(101)-oriented alpha-cristobalite SiO2 with 4.9 Q3 Si-OH surface sites per nm², band of the rock of CH3 bonded to N (mixed with the antisymmetric deformation of CH3 bonded to N; the highest in wavenumber of 3 such; 2 modes per cell) at the reacting site before the step O-Hf(C5H5)(NMe2)2* → O-HfH(C5H5)(NMe2)* + MeN=CH2 (earlier: HfCp(NMe2)3 binds at O-H and loses NMe2 as HNMe2), 1.6 nm² cell by r²SCAN+rVV10 (remark: not checked against measurements) → infrared intensity I⊥ (per cell, field perpendicular to the surface plane) 2.3 km/mol